First-principles data

r2SCAN+rVV10 gives Ge1 I4 Pb1 (space group C2/m) a valence band DOS mass of 2.8 m0, an effective density of states at the valence band edge at 300 K of 1.2e+20 cm^-3 and an energy separation between the two highest valence bands of 0.01 eV.

r2SCAN+U gives Cr1 K1 O12 P4 (space group C2/m) an average volume of potassium atoms by Bader partitioning of 20.5 Å^3, an average volume of chromium atoms by Bader partitioning of 7.6 Å^3, an average volume of phosphorus atoms by Bader partitioning of 2.9 Å^3 and an average volume of oxygen atoms by Bader partitioning of 16.4 Å^3.

r2SCAN+rVV10 predicts that C17H13BF2N2O (space group P-1) has a conduction-band effective mass of 28.00 m0.

DFT (r2SCAN) gives O1 S2 Sr3 (space group C2/c) a m* of holes at 3° from the c-axis of 0.39 m0, a hole effective mass at 3° from the normal to the bc plane of 1.3 m0 and a hole effective mass along [010] of 2.9 m0.

DFT (r2SCAN) predicts that K2 S4 U1 Zr1 (space group P2/m) has a number of 3p electrons per potassium atom in filled states of 6.0, a K 3p-band center vs. E_F (occupied states) of -15.41 eV, a number of 6d electrons per uranium atom in filled states of 2.3, a number of 5f electrons per uranium atom in filled states of 3.0, a U 5f-band center vs. E_F (occupied states) of -0.93 eV and a number of 4d electrons per zirconium atom in filled states of 2.8.

DFT (r2SCAN) predicts that Ge1 In3 Sr2 (space group Cm) has an imaginary part of the interband dielectric function at 3 eV of 16 and an imaginary part of the interband dielectric function at 5 eV of 4.4.

hybrid DFT (HSE06) predicts that Am2Ru2O7 (space group Fd-3m) has a calculated energy band gap of 0.5 eV.

DFT (r2SCAN) predicts that Co1 Nb1 Se3 Tl1 (space group P2_1/m) has a magnetic moment of 0.0 μB per atom.